RhAl (space group P42/mmc) / TPSS / calculated band gap: 0.0 eV